DFT results

r2SCAN+rVV10 gives Cs₄H₂IBr (P2/m) a mean Cs Bader volume of 42.3 Å^3, a mean H Bader volume of 23.0 Å^3, a mean I Bader volume of 59.1 Å^3 and a mean Br Bader volume of 48.4 Å^3.
r²SCAN predicts that YF₃ (P6₃/mmc) has a mean Y Bader volume of 11.5 Å^3 and a mean F Bader volume of 11.5 Å^3.
r2SCAN+U+rVV10 gives Cs₂CuHgBr₆ (I4/mmm) a mean Cs Bader volume of 38.6 Å^3, a mean Cu Bader volume of 12.3 Å^3, a mean Hg Bader volume of 21.7 Å^3 and a mean Br Bader volume of 35.7 Å^3.
r²SCAN gives Ca₂MnIr₃Ge₄ (P-4m2) a mean Ca Bader volume of 13.2 Å^3, a mean Mn Bader volume of 13.4 Å^3, a mean Ir Bader volume of 24.6 Å^3 and a mean Ge Bader volume of 16.9 Å^3.
r²SCAN gives Ca₂Mg₆Zn₃ (P-62m) a mean Ca Bader volume of 16.9 Å^3, a mean Mg Bader volume of 15.1 Å^3 and a mean Zn Bader volume of 47.1 Å^3.
r²SCAN gives CaPtGa₄ (Cmcm) a mean Ca Bader volume of 13.4 Å^3, a mean Pt Bader volume of 24.0 Å^3 and a mean Ga Bader volume of 18.3 Å^3.
r2SCAN+rVV10 predicts that Hg₃TeS₂ (Cc) has a mean Hg Bader volume of 26.6 Å^3, a mean Te Bader volume of 37.5 Å^3 and a mean S Bader volume of 26.4 Å^3.
r2SCAN+rVV10 gives C₁₁H₁₃BrO₃ (C2) a mean C Bader volume of 9.3 Å^3, a mean H Bader volume of 6.3 Å^3, a mean O Bader volume of 15.7 Å^3 and a mean Br Bader volume of 38.4 Å^3.